DFT results

hybrid DFT (HSE06) gives Ge on Al's site next to Zn on Al's site in wurtzite AlN (P63mc) (charge -1, spin 1/2, about C1 symmetry, nucleus: Zn with 4 N at 2.01 to 2.06 Å, part of the defect, 3.24 Å from the atom with the most spin) (remark: this charge is never the stable one; the isotropic part lacks core polarization) a principal component of A(⁶⁷Zn) with the smallest absolute value of 0.12 MHz, a principal component of A(⁶⁷Zn) with the second-largest absolute value of 0.18 MHz and a principal component of A(⁶⁷Zn) with the largest absolute value of 0.34 MHz.